We ran r2SCAN meta-GGA on Ti diffusion along the Σ7 (0001) twist grain boundary in hcp Ru (remark: this method missed its lab check) and found that its segregation energy from its most stable site in bulk Ru (negative if bound) is -0.37 eV.